Simulation summary

SiI$_3$OC(CH$_3$)(CHC(CH$_3$)(O))(a) → acac(a) + SiI$_3$(a) on NiSi (111) with Ni/Si termination, acac: acetylacetonate
functional: RPBE//rev-vdW-DF2
remark: only an estimate, as no saddle converged
energy of the transition state relative to the gas-phase reactant: 0.51 eV

C54 TiSi2(001) with 7.6 N atoms per nm², deposited at random and annealed, mean of 2 samples, 157 Å² surface cell, with a the shortest axis and c the longest
functional: LAK + Boltzmann transport
remark: the same calculation in r2SCAN missed its lab check on pure metals; the bare face reconstructs in this cell
diffuseness 1 - p of electron scattering (share of drift momentum lost, 0 if specular): 0.810
added resistivity times thickness per surface of a thick film (averaged over current directions): 13.26 μΩ cm nm
added resistivity times thickness per surface of a thick film (current along [100]): 14.41 μΩ cm nm
added resistivity times thickness per surface of a thick film (current along [010]): 12.09 μΩ cm nm

gaseous c-C4F6, name: hexafluorocyclobutene
functional: binary-encounter-Bethe (BEB) theory on Hartree-Fock orbitals with an ωB97M-V threshold
remark: not checked against measurements
total electron-impact ionization cross section at 100 eV: 10.6 Å²
total electron-impact ionization cross section at 200 eV: 9.98 Å²
total electron-impact ionization cross section at 500 eV: 6.70 Å²
total electron-impact ionization cross section at 1000 eV: 4.29 Å²

gas-phase dissociation SiF2(NHtBu)⁺ → SiF(NHtBu) + F⁺
functional: ωB97M-V//ωB97X-D3(BJ)
remark: not checked against measurements
dissociation energy at 0 K: 14.88 eV

gaseous InMe2(iBu)
functional: PBE0-D3(BJ)
dipole moment: 0.40 D
HOMO energy: -6.64 eV
calculated HOMO-LUMO gap: 5.82 eV
zero-point energy: 501.7 kJ/mol
standard entropy at 298 K: 465 J/(mol K)
harmonic wavenumber of the strongest infrared band: 3101 cm-1

TaSi$_2$ (No. 180), Mg diffusion by exchange with a vacancy, Si-site substitutional–vacancy pair, vacancy also on the Si site
functional: RPBE on r2SCAN geometries
remark: the same calculation in r2SCAN missed its lab check
activation energy of diffusion at a fixed vacancy concentration: 0.84 eV

fluorinated β-Ga2O3(010), with 11.6 F per nm², reaction Ga* + F* + HCOOH(g) → Ga(HCOO)* + HF(g) at a top Ga atom (originally bonded to 3 F and 2 O), 1.37 nm² cell
functional: r2SCAN+rVV10
remark: not checked against measurements; the surface is metastable, as it has a lower form
reaction energy of the ligand's uptake: -1.06 eV

gaseous Ta(NEt)Br3⁻, doublet, anion of: tribromo(ethylimido)tantalum
functional: ωB97X-D3(BJ)
largest Br-Ta-N angle: 113 degrees

shorted MIM capacitor with a wurtzite Al$_{0.67}$Sc$_{0.33}$N(0001) dielectric and Al(001) electrodes, single-domain ordered-alloy slab with 8 cation planes, minority cations forming zigzag chains, fcc aluminum strained to fit the slab, atomically abrupt interfaces
functional: PBEsol on r2SCAN+rVV10 geometries
remark: not checked against measurements; an electrode reconstructed
out-of-plane electric field in the film (negative if it opposes the polarization): 3.2 MV/cm

β-Si$_3$N$_4$(0001) with 6.0 NH$_2$ and 6.0 NH per nm², in which Cl has replaced 6.0 NH$_2$ per nm², A = 1.50 nm² per surface cell
functional: r2SCAN+rVV10
remark: from a provisional projection
mean Cl-Si ICOHP (added Cl bonded to 1 Si): -7.52 eV
mean Cl-Si bond order ICOBI (added Cl bonded to 1 Si): 0.85

the reaction Al(CH3CH(CH2)CH3)2(CH2CHCH2)* → Al(CH3CH(CH2)CH3)(CH2CHCH2)* + CH3CH(CH2)CH3* on Al/Ni-terminated NiAl(110)
functional: harmonic transition-state theory on r2SCAN+rVV10//rev-vdW-DF2
remark: the same calculation in rev-vdW-DF2 missed its lab check on barriers; the barrier may be far too high, as the path may not begin at the reactant's lowest pose
log10 of the forward rate constant in s⁻¹ (200 °C): 8.4
log10 of the forward rate constant in s⁻¹ (300 °C): 9.1
log10 of the forward rate constant in s⁻¹ (400 °C): 9.6
log10 of the backward rate constant in s⁻¹ (300 °C, per site at unit coverages): 8.4
log10 of the reaction probability per collision from the gas (300 °C): 0.0

PtAl (No. 198), free-standing wire, 0.75 nm across and running along [111],, longitudinal transport at 300 K, one 26-atom Al$_{13}$Pt$_{13}$ unit per period
functional: PBEsol on rescaled r2SCAN geometries
remark: not checked against measurements; partly reconstructed from the ideal cut; very sensitive to the Fermi level
ballistic conductance: 1.99 G₀
ballistic conductance per cross-sectional area: 0.346 ×10¹⁵ S/m²
ratio to the bulk's ballistic conductance per area: 1.66
ratio to the bulk's conductivity (at the same constant relaxation time): 0.999

gas-phase ion-pair formation e⁻ + InMe2(OPh) → InMe2⁺ + OPh⁻ + e⁻
functional: ωB97M-V//ωB97X-D3(BJ)
remark: not checked against measurements
thermochemical threshold energy at 0 K: 6.50 eV

alpha-quartz SiO2 (P3221), P on Si's site next to a vacancy of O, net spin 1 μB at charge +2 and 0 μB at charge +1, in a metastable form at charge +1
functional: DFT (r2SCAN)
remark: such barriers missed their lab check, and real ones can be far lower
classical capture barrier from the configuration-coordinate curves (electron capture at charge +2): 1.98 eV

Chevrel phase LuMo$_6$S$_8$, r2SCAN-optimized geometry
functional: LAK
mean Fermi velocity: 1.99 ×10⁵ m/s

amorphous oxide with a metal composition of In:Ga:Zn = 5:1:3, O atom (neighbours Ga at 1.82 Å (which has 4 O), In at 2.19 Å (6 O), In at 2.21 Å (6 O); 2.72 Å from the defect) at an O vacancy holding one H (charge +1; as H on metal; the missing O was bonded to 2 In and 1 Zn; nearest metals In at 2.1 Å, In at 2.1 Å, Zn at 2.2 Å, In at 3.2 Å and Zn at 3.2 Å)
functional: DFT (r2SCAN)
remark: such values missed their lab check; a learned potential made the glass
quadrupole coupling C_Q of ¹⁷O: 3.64 MHz
field-gradient asymmetry η: 0.54

amorphous In-Ga-Zn oxide (In:Ga:Zn = 2:1:2), O atom (bonded to 1 In and 3 Zn; 2.68 Å from the defect) at interstitial H (charge -1; as a hydroxyl; nearest metals Zn at 2.3 Å, Zn at 2.4 Å, In at 2.5 Å, In at 2.7 Å and In at 3.3 Å)
functional: DFT (r2SCAN)
remark: such values missed their lab check; a learned potential made the glass; metals trap two of the electrons, and in HSE06 such forms are almost never as stable as charge +1; includes a lasting rearrangement of the glass
quadrupole coupling C_Q of ¹⁷O: 3.59 MHz
field-gradient asymmetry η: 0.42

sapphire (Al$_2$O$_3$), point defect Ge$_{Al}$, charge 0, spin 1/2, about C3 symmetry, nucleus: Al with 6 O at 1.84 to 1.99 Å, 3.46 Å from the atom with the most spin, mean of 3 alike
functional: hybrid DFT (HSE06)
remark: this charge is never the stable one; the isotropic part lacks core polarization
isotropic ²⁷Al hyperfine coupling a: 3.20 MHz
axial ²⁷Al hyperfine coupling b (A∥ = a + 2b): 0.73 MHz

*BH$_2$N(C(CH$_3$)(NCH$_3$))(CH$_3$) → *Me-amd + *BH$_2$ over Ir(111), Me-amd: N,N'-dimethylacetamidinate
functional: rev-vdW-DF2
remark: this method missed its lab check; a bond is so stretched that an adsorbate may be little more than its pieces; only an estimate, as no saddle converged; further bonds break past the saddle
activation barrier from the adsorbed reactant: 0.78 eV

first transition state in the aqueous cleavage of the In-O bond of In(OH)2(H2O)-OZn(OH)(H2O)2 (a cluster model of an oxide of In, Ga, Zn or Sn, such as IGZO or ITO) by HF, 3 further explicit waters, etchant at 1 mol/L, a path on which the metal first binds the new group; at this point: In-F forms
functional: B3LYP-D4/C-PCM
In-O distance (bond to the leaving group): 2.160 Å
magnitude of the imaginary frequency: 86 cm-1
In-F distance (forming bond): 2.938 Å
angle between the forming bond and the bond to the leaving group: 75 degrees

bare non-crystalline InGaZnO$_4$, surface Ga atom (bonded to 4 O, and to N of the adsorbate; 1.7 Å below the adsorbate-free surface's top heavy atom) beside intact adsorbed ZrCp(NMe2)3, areal coverage of 0.86 per square nanometer
functional: r2SCAN ΔSCF on r2SCAN+rVV10 geometries
remark: its lab check passed, but had no case like this; one small patch, and a learned potential made the glass; its calibration, in a metal, may not carry over; at best metastable, as a reacted form is lower
core-level Ga 2p3/2 binding energy (from the vacuum level of the adsorbate-free surface, calibrated to one measured line): 1122.79 eV

amorphous oxide of In and Ga in the atomic ratio 1:1, O atom (bonded to 2 In and 2 Ga at 1.86 to 2.37 Å), defect-free, melt-quenched sample 4
functional: r2SCAN with semicore states
remark: such values missed their lab check; a learned potential made the glass
quadrupole coupling C_Q of ¹⁷O: 3.08 MHz

gaseous Mn(OH), name: hydroxomanganese
functional: CCSD(T)//ωB97X-D3(BJ)
remark: not checked against measurements
vertical ionization energy: 7.65 eV
adiabatic ionization energy: 7.53 eV
vertical electron affinity: 0.92 eV
adiabatic electron affinity: 1.00 eV
anion vertical detachment energy: 1.08 eV

fluorinated monoclinic ZrO$_2$(-111) surface at a F coverage of 18.0 nm⁻², reaction Zr* + 4 F* + 3 Hhfac(g) → Zr vacancy + ZrF(hfac)3(g) + 3 HF(g) at a top Zr atom (originally bonded to already come out onto the surface, 6.4 Å from its site, and has 6 F), surface: rebuilt, cell area: 1.33 nm²
functional: RPBE//r2SCAN+rVV10
remark: r2SCAN+rVV10 missed its lab check on which materials etch; the surface has many rebuilt forms, and lower ones may exist; the surface is metastable, as it has a lower form
overall reaction energy per atom removed: 1.79 eV

zinc-blende BP (No. 216), point defect F$_{P}$, 1E20 defects/cm3, defect charge +1 e, 1 unpaired e⁻, F relaxed away from the ideal site, free-carrier scattering not included
functional: r2SCAN + T-matrix and Boltzmann transport
remark: this method missed its lab check on dopants that give free carriers; leaves out scattering by the defect's spin or reorientation
mean phonon-defect scattering rate from the force-constant change alone (1.5 THz): 0.35 ns⁻¹
mean phonon-defect scattering rate from the force-constant change alone (2 THz): 1.3 ns⁻¹
mean phonon-defect scattering rate from the force-constant change alone (3 THz): 27 ns⁻¹
mean phonon-defect scattering rate from the force-constant change alone (4 THz): 120 ns⁻¹
mean phonon-defect scattering rate from the force-constant change alone (6 THz): 140 ns⁻¹
mean phonon-defect scattering rate from the force-constant change alone (8 THz): 150 ns⁻¹

alpha-TeO$_2$ (No. 92), point defect Na$_{i}$, at the chemical-potential limit giving the lowest formation energy, Δμ(Na) = -2.63 eV (elemental reference)
functional: r2SCAN with HSE06 band edges
remark: a lower state may be missing; not checked against measurements
formation energy with Fermi level at valence band top (charge +1): -0.46 eV
formation energy with Fermi level in mid gap: 1.63 eV

CuAl (C2/m), interstitial Cu, cell with β = 125°
functional: DFT (r2SCAN)
remark: not checked against measurements
migration volume (along b): 3.2 Å³
Vineyard attempt frequency (along b): 3.8 THz
magnitude of the saddle's imaginary frequency (along b): 2.1 THz

TaCl$_5$(ad) + Al(CH$_3$CH(CH$_2$)CH$_3$)2(ad) → TaCl$_4$(ad) + Al(CH$_3$CH(CH$_2$)CH$_3$)2Cl(ad) on Al$_3$Ta(110) (Al-terminated)
functional: harmonic transition-state theory on r2SCAN+rVV10//rev-vdW-DF2
remark: the same calculation in rev-vdW-DF2 missed its lab check on barriers; a lower minimum lies just before the saddle
log10 of the forward rate constant in s⁻¹ (200 °C, per site at unit coverages): 8.9
log10 of the forward rate constant in s⁻¹ (300 °C, per site at unit coverages): 9.5
log10 of the forward rate constant in s⁻¹ (400 °C, per site at unit coverages): 9.9

Re$_2$Al (No. 139), off-center O_Al
functional: RPBE + defect scattering theory
remark: not checked against measurements
residual resistivity in the dilute limit (averaged over directions): 25.4 μΩ cm per at.%

cluster of 4 Pd atoms on a MoS$_2$ monolayer, lowest-energy structure found, unreacted with the surface
functional: rev-vdW-DF2
remark: the same calculation in r2SCAN+rVV10 missed its lab check
binding energy per atom against isolated adatoms (positive if bound): 0.21 eV
energy to detach one atom as an isolated adatom: 0.35 eV
energy per atom relative to the bulk metal: 1.48 eV
binding energy per atom against free atoms (positive if bound): 2.55 eV
energy to split into adsorbed clusters of 2 and 2 atoms: 0.59 eV

gas-phase abstraction from SiH$_3$N(CH$_3$)$_2$ by NH$_2$ to form SiH$_2$N(CH$_3$)$_2$ and NH$_3$
functional: ωB97M-V//ωB97X-D3(BJ)
reaction enthalpy at 298 K: -72.3 kJ/mol
Gibbs energy of reaction at 100 °C and 1 bar: -71.7 kJ/mol
Gibbs energy of reaction at 200 °C and 1 bar: -71.6 kJ/mol
Gibbs energy of reaction at 300 °C and 1 bar: -71.4 kJ/mol
Gibbs energy of reaction at 400 °C and 1 bar: -71.3 kJ/mol

cubic diamond (C), point defect Cl$_{C}$, charge 0, spin 3/2, about C2v symmetry, nucleus: C with 4 C at 1.52 to 1.55 Å, 2.29 Å from the atom with the most spin, mean of 4 alike
functional: hybrid DFT (HSE06)
remark: the ground state is unsure
isotropic ¹³C hyperfine coupling a: 11.9 MHz
axial ¹³C hyperfine coupling b (A∥ = a + 2b): 1.01 MHz
net spin on the atom (in its Voronoi cell): 0.028 electrons
net s spin on the atom (in its PAW sphere): 0.005 electrons
net p spin on the atom (in its PAW sphere): 0.011 electrons